DFT results

| Formula | Case | Functional | Remark | High-frequency dielectric constant along a | ε∞ (E ∥ b) | cc component of the high-frequency dielectric tensor ε∞ |
|---|---|---|---|---|---|---|
| rutile-structured TiO2 with 1 calcium substituted for titanium and 1 missing oxygen atom per 16 formula units | lowest arrangement found, stress-free, space group Fmm2, the ideal rutile cell's axes a ≤ b | PBEsol on r2SCAN+rVV10 geometries | this method missed its lab check; the rutile cell can't hold a distortion that may lower it | 6.50 | 6.50 | 7.65 |
| rock-salt phase of MgO | (001) film clamped to the lattice of TiN, space group Fm-3m, pseudocubic axes a ≤ b | GGA-PBEsol | the same calculation in PBEsol on the r2SCAN+rVV10 structure missed its lab check; functionals give different space groups | 3.17 | 3.17 | 3.18 |
| rutile TiO2 with 2 Ti replaced by Si in a supercell of 8 formula units | space group Cm, single quasi-random configuration, relaxed stress-free cell, referred to ideal rutile axes with a ≤ b | GGA-PBEsol | the same calculation in PBEsol on the r2SCAN+rVV10 structure missed its lab check | 6.12 | 6.12 | 7.28 |
| anatase polymorph of TiO2 with 1 O-site vacancy and substitution of 2 Ti by La per 12 formula units | most favorable arrangement found, P1 symmetry, no external stress, a ≤ b in the ideal anatase frame | DFT-LDA | the same calculation in PBEsol on the r2SCAN+rVV10 structure missed its lab check; the anatase cell is partly reconstructed | 5.70 | 5.81 | 5.47 |